Calculated properties

bare tetragonal W2N(001), of the β-Mo2N type, ordered monolayer of the thiol C4H10S (R-SH → RS* + ½ H2, R = butyl), 3.64 molecules per nm², 2 per cell | rev-vdW-DF2 (remark: this kind of calculation missed its lab check; such tilts were far too large) | mean tilt of the tails from the surface normal: 57.5 degrees
4H-carborundum, C-site Ni, 4H polytype, Ni displaced from the quasi-cubic C site into a vacancy-interstitial-like configuration, q = +2 | r2SCAN + T-matrix (remark: not checked against measurements; the defect's scattering is probably a little low; a charged defect's resonance can depend on the cell's size) | lowest resonant phonon-scattering frequency (sharp or broad, from the scattering phase shifts): 3.3 THz
monoclinic gallia, pair made of O-site F and Ga-site Zn, charge +1, spin 1/2, on the Ga site with 4 O at a mean 1.84 Å and the O site with 3 Ga at a mean 1.91 Å, about C1 symmetry, nucleus: Ga with 4 O at 1.82 to 1.90 Å, 1.9 Å from the atom with the most spin | DD-PBE0 on HSE06 geometries (remark: the isotropic part lacks core polarization) | isotropic ⁶⁹Ga hyperfine coupling a: -60.7 MHz | axial ⁶⁹Ga hyperfine coupling b (A∥ = a + 2b): -0.96 MHz
the reaction Ir(CH2CHCHCH2)(Cp)* → Ir(cyclo[CCHCHCHCH])(CH2CHCHCH2)* + H* on Ir(111) precovered with 1.9 (Cp) per nm², 1.61 nm² cell | RPBE//rev-vdW-DF2 (remark: the layer has a lower arrangement that the search missed; any barrier to entering the layer is left out) | energy of the transition state relative to the gas-phase reactant: 1.24 eV
gas-phase unimolecular decomposition of the WCl$_{5}$(NiPr$_{2}$) cation to WCl$_{4}$(NiPr$_{2}$) + Cl⁺ | ωB97M-V//ωB97X-D3(BJ) (remark: not checked against measurements; the ion is at best metastable) | dissociation energy at 0 K: 6.10 eV
splitting of chemisorbed HF into fluorine and hydrogen adatoms on Ru(0001) pre-covered by fluorine at 11.8 atoms/nm², simulation cell of 1.02 nm² in the surface plane | optB88-vdW//rev-vdW-DF2 (remark: the same calculation in rev-vdW-DF2 missed its lab check on clean surfaces' barriers; an adsorbed state may be short-lived) | activation barrier from the adsorbed reactant: 1.75 eV
amorphous HfO$_{2}$ layer between (001)-oriented TaN electrodes with an additional 4.8 oxygen atoms per square nanometre, Hf atom (bonded to 5 O at 2.03 to 2.29 Å and 1 N at 2.14 Å; bonded to the added N; 3.0 Å into the amorphous HfO2 from the electrode's outer plane) at N on O's site (2.1 Å into the amorphous HfO2 from the electrode's outer plane) in a stack | DFT-r2SCAN (remark: one small model of the interface; the stack has a lower, rebuilt form; includes a wider rearrangement of the stack) | Bader charge of Hf (ground state): 2.67 e | gain of electrons on the atom with a core hole (in the bands within about 1 eV of the Fermi level): 0.33
2H-aluminium nitride, pair made of Al-site Zn and H in an interstitial position, total spin moment of 1 μB in the +1 charge state and 0 μB in the 0 charge state | DD-r2SCAN + one-dimensional multiphonon theory with HSE06 coupling (remark: other routes probably dominate; such values missed their lab check badly, and real capture can be far faster) | direct multiphonon capture cross-section at 300 K (hole capture at charge 0): 1.3e-16 cm²
V_O near the a-SiO$_{2}$/a-InGaZnO$_{4}$ interface, model 2, 6.4 Å into the amorphous InGaZnO4 from interface 2, total charge 0, reaction: the O vacancy + H2 → 2 H on its cations | RPBE (remark: one path at one site in one model; HSE06 and r2SCAN have different tops; not checked against measurements) | energy of the transition state relative to the neutral site alone and H2 in the gas: 2.20 eV
H$_{3}$O⁺-promoted acid hydrolysis of the Si-F bond of the halogen-etched Si model cluster Si(SiH$_{3}$)$_{3}$-F in water, 2 additional explicit water molecules, 1 M etchant, direct pathway without adduct formation | LC-ωPBE-D3(BJ)/SMD//B3LYP-D4 (remark: this method missed its lab check; the change with temperature is unreliable; probably too high, as the hydronium must stay beside the bond) | log10 of the Eyring rate per bond in s⁻¹ (80 °C, 1 mol/L of etchant): 0.3 | log10 of the Eyring rate per bond in s⁻¹ (160 °C, 1 mol/L of etchant): 1.1
thermal ALD of NiAl on Al-terminated NiAl(100) using Ni(CO)$_{4}$ and then Al(C$_{2}$H$_{5}$)$_{3}$, doses: 10 Pa for 2 s then 100 Pa for 10 s, with 5 s purges | a mean-field microkinetic model on RPBE//rev-vdW-DF2 (worse than guessing on published processes) (remark: this model missed its lab check; growth from the precursor alone may be false; the model has no sink for the precursor's carbon, so any that stays limits growth; saturation is unsure, as dense layers rebuild the surface; growth, off the film's composition, with solid C favoured; the co-reactant alone keeps depositing its own metal) | net Al growth per cycle (200 °C): 0.68 atoms/nm² | net Ni growth per cycle (200 °C): 0.37 atoms/nm²
tetragonal zirconium trialuminide (space group I4/mmm, no. 139), isolated [100] nanowire with a diameter of 0.81 nm, made, D0_23, 12-atom axial repeat (Al$_{9}$Zr$_{3}$) | DFT-r2SCAN (remark: magnetic here, unlike the bulk, perhaps spuriously; functionals differ widely on its moments; its moments gain little, and may vanish with more k-points) | density of states at the Fermi level: 0.671 states/(eV atom)
wurtzite GaN (space group P63mc), Al on Ga's site next to Mn on Ga's site, charge -1, spin 5/2, about C1 symmetry, nucleus: N with 3 Ga at 1.90 to 1.91 Å and 1 Mn at 2.08 Å, 2.08 Å from the atom with the most spin | r2SCAN on HSE06 geometries | quadrupole coupling eQVzz/h of ¹⁴N: -1.49 MHz | net spin on the atom (in its Voronoi cell): 0.076 electrons
gas-phase ion-pair formation e⁻ + NbF4(OtBu) → NbF3(OtBu)⁺ + F⁻ + e⁻ | r2SCAN-D4//ωB97X-D3(BJ) (remark: not checked against measurements) | thermochemical threshold energy at 0 K: 8.85 eV
β-Si$_{3}$N$_{4}$(0001) with 6.0 Si-H and 6.0 NH per 100 Å², etch step (*N)2(*NH)SiH + HF(g) + H2O(g) → (*N)(*NH)SiHF + *NH + H2O(g) (HF breaking the Si-N back bond (to *N), with H2O as the proton's relay), periodic slab with a lateral area of 1.50 nm² | HSE06-D3(BJ)//r2SCAN+rVV10 | calculated gap of the thin slab with its surface states (before the step): 4.92 eV | highest occupied level of the slab (before the step, relative to vacuum): -5.74 eV | lowest unoccupied level of the slab (before the step, relative to vacuum): -0.82 eV | calculated gap of the thin slab with its surface states (after the step, with any gaseous product gone): 4.95 eV | highest occupied level of the slab (after the step, with any gaseous product gone, relative to vacuum): -5.80 eV | lowest unoccupied level of the slab (after the step, with any gaseous product gone, relative to vacuum): -0.86 eV
Si(001)–HfO$_{2}$ interface, O atom (bonded to 3 Hf at 2.03 to 2.27 Å; 4.6 Å from the defect's centre; 3.3 Å into the amorphous HfO2 from the interface) at an O vacancy with added H (charge +1; 1.7 Å into the amorphous HfO2 from the interface) in a stack | HSE06 ΔSCF (remark: atoms' shifts narrowly missed their lab check; one small model of the interface; atoms move off their sites; the passivant doesn't stay bonded at the defect) | core-level O 1s binding-energy shift (relative to the mean line inside the amorphous HfO2 without the defect): -0.37 eV